Computed values

[PBEsol] rhombohedral NbTiCSi [R3m]: E_form = -0.66 eV per atom
[PET-MAD-S 1.6 (machine-learned potential)] Cs2Te5 [C2/m]: E_form = -0.71 eV per atom
[BEEF-vdW] orthorhombic Co₂PtCu₄ [Imm2] (remark: doubtful: it includes the strain energy of another functional's geometry): E_form = 0.11 eV per atom
[WC] tetragonal ordered Pt₃In₀.₅Al₀.₅ [P4/mmm]: E_form = -0.54 eV per atom
[r²SCAN] tetragonal Sc₂IrCo [I4₁/amd] (remark: doubtful: it includes the strain energy of another functional's geometry): E_form = -0.75 eV per atom
[r2SCAN+rVV10] monoclinic RuSe₄ [C2/m] (remark: doubtful: it includes the strain energy of another functional's geometry): E_form = -0.20 eV per atom
[LDA] Mg3Al2S5Se [R3] (remark: doubtful: it includes the strain energy of another functional's geometry): E_form = -1.32 eV per atom
[HSE06] Ti9Hg3CN2 [P-3m1]: E_form = -0.82 eV per atom